DFT results

- zincblende SiGe (F-43m, No. 216), Ta_Si, an ordered alloy, charge -1, spin 1, about Td symmetry, nucleus: Ta with 4 Ge at 2.52 Å, part of the defect and with the most spin: PBEsol on HSE06 geometries site spin magnetisation (Voronoi-cell integration) 1.111 electrons